{"compound": "Be3Zr2O7", "space_group": "P-421m", "system": "(211) surface", "method": "DFT-r2SCAN", "specific surface energy [J m⁻²]": 1.4}
{"compound": "Ca3Ge4O18Sr3Ti2 (012)", "space_group": "P1, triclinic", "method": "DFT-r2SCAN", "specific surface energy [J m⁻²]": 1.4}
{"compound": "CdNa4O3 (101)", "space_group": "Imm2, orthorhombic", "method": "r2SCAN+rVV10", "specific surface energy [J m⁻²]": 0.6}
{"compound": "Cr2Mn (0001)", "space_group": "P-3m1, trigonal", "method": "r2SCAN+rVV10", "specific surface energy [J m⁻²]": 2.3}
{"compound": "Al4SiW2 (401)", "space_group": "C2/m, monoclinic", "method": "DFT-r2SCAN", "specific surface energy [J m⁻²]": 2.2}
{"compound": "B3CsF12Mg (10-14)", "space_group": "R-3, rhombohedral", "method": "DFT-r2SCAN", "specific surface energy [J m⁻²]": 0.3}
{"compound": "GeMnNi (110)", "space_group": "F-43m, cubic", "method": "DFT-r2SCAN", "specific surface energy [J m⁻²]": 1.5}
{"compound": "CaO12Pd3Ti4 (310)", "space_group": "Im-3, cubic", "method": "DFT-r2SCAN", "remark": "may be polar", "specific surface energy [J m⁻²]": 1.3}
{"compound": "AsNiSc (100)", "space_group": "F-43m, cubic", "system": "ISPIN = 1", "method": "DFT-r2SCAN", "specific surface energy [J m⁻²]": 1.6}
{"compound": "Ag2SiO3", "space_group": "P212121", "system": "(010) surface", "method": "DFT-r2SCAN", "specific surface energy [J m⁻²]": 0.8}
{"compound": "Mn2S3Zn (110)", "space_group": "Cmc21, orthorhombic", "method": "DFT-r2SCAN", "specific surface energy [J m⁻²]": 0.5}
{"compound": "As4HLa5 (100)", "space_group": "I4/m, tetragonal", "method": "DFT-r2SCAN", "specific surface energy [J m⁻²]": 0.8}
{"compound": "Bi3Mo2O12Sc (100)", "space_group": "C2/c, monoclinic", "method": "DFT-r2SCAN", "specific surface energy [J m⁻²]": 0.5}
{"compound": "Cr2SSe2 (100)", "space_group": "C2/c, monoclinic", "method": "r2SCAN+rVV10", "specific surface energy [J m⁻²]": 1.1}
{"compound": "Sn4Ge", "space_group": "Imma", "system": "(017) surface", "method": "DFT-r2SCAN", "specific surface energy [J m⁻²]": 0.7}
{"compound": "HfLaO6SrY (001)", "space_group": "P21, monoclinic", "method": "DFT-r2SCAN", "specific surface energy [J m⁻²]": 1.2}
{"compound": "Ni12Al11Si", "space_group": "P3", "system": "(02-21) surface, no spin", "method": "DFT-r2SCAN", "specific surface energy [J m⁻²]": 2.2}
{"compound": "AuFePd6 (112)", "space_group": "C2/m, monoclinic", "method": "DFT-r2SCAN", "specific surface energy [J m⁻²]": 1.5}
{"compound": "Br4CCs5 (010)", "space_group": "P-1, triclinic", "method": "DFT-r2SCAN", "specific surface energy [J m⁻²]": 0.2}
{"compound": "Mn5Ti2W8 (001)", "space_group": "P42/mnm, tetragonal", "method": "DFT-r2SCAN", "specific surface energy [J m⁻²]": 3.0}
{"compound": "BN2O3Y3 (010)", "space_group": "Pmmm, orthorhombic", "method": "DFT-r2SCAN", "specific surface energy [J m⁻²]": 0.8}
{"compound": "Co9Ti2W (20-21)", "space_group": "P-3m1, trigonal", "method": "DFT-r2SCAN", "specific surface energy [J m⁻²]": 2.5}
{"compound": "GaK2O4Tl (101)", "space_group": "I-4, tetragonal", "method": "DFT-r2SCAN", "specific surface energy [J m⁻²]": 0.8}
{"compound": "CrGa3Ru4 (100)", "space_group": "I4/mmm, tetragonal", "method": "DFT-PBEsol", "specific surface energy [J m⁻²]": 2.1}